{"formula": "Ta-W compound TaW2", "sg": "Fmmm, no. 69", "case": "+0.75% (001) biaxial strain", "xc": "GGA-PBE", "remark": "without LO-TO splitting", "highest Γ-point phonon frequency [cm-1]": 188}
{"formula": "Ga2AsSb", "sg": "Pmc21", "case": "-1% uniaxial strain along [100]", "xc": "GGA-PBE", "maximum first-shell bond length around arsenic [Å]": 2.520, "average strain perpendicular to the loading direction [%]": 0.214}
{"formula": "cobalt nickel silicide (CoNiSi4)", "sg": "P4/mmm, no. 123", "xc": "GGA-PBE", "cell volume per atom [Å³ per atom]": 12.9}
{"formula": "Cu-Ga-Al compound CuGaAl", "sg": "Fmmm, no. 69", "case": "+3% biaxial strain in (001), no Poisson relaxation", "xc": "GGA-PBEsol", "calculated electronic band gap [eV]": 0.00}
{"formula": "cesium thallium titanium bromide (CsTlTiBr6)", "sg": "P3m1, no. 156", "xc": "GGA-PBEsol", "relative permittivity ε_r (electronic contribution, averaged over directions)": 4.863, "long-wavelength index of refraction (isotropic average)": 2.205}
{"formula": "PdNi3Ge2Si2", "sg": "Pm, no. 6", "case": "P = 7.5 GPa", "xc": "GGA-PBE", "cell volume per atom [Å³ per atom]": 13.2}
{"formula": "lithium gallium selenide (LiGaSe2)", "sg": "Pna21, no. 33", "xc": "LDA", "E_f [eV/atom]": -0.92}
{"formula": "ordered Co2As0.8P0.2", "sg": "R-3m, no. 166", "xc": "GGA-PBE", "lattice parameter along the a axis [Å]": 3.775, "c-axis length [Å]": 46.28}